According to r2SCAN+rVV10, rhombohedral Ca3Bi2Se6 (space group R-3m, #166) has a net magnetization of 0.00 μB per atom.
At the RPBE level, the rhombohedral Ba2CuGa(0001) surface (space group R3m, #160) shows a RPBE adsorption energy of N of -0.25 eV.
According to r²SCAN, Hf5IrSb2 (space group I4/mcm) has a density of 13.19 g/cm³, an E_compound − E_competing phases of 35 meV/atom, a cohesive energy (E_coh) of 6.17 eV/atom and an electronic DOS g(EF) of 0.93 per eV per atom.
According to r2SCAN+rVV10, cubic ordered In0.75Ga0.25P (space group P-43m, #215) has a G of 38 GPa and an elastic modulus of 98 GPa.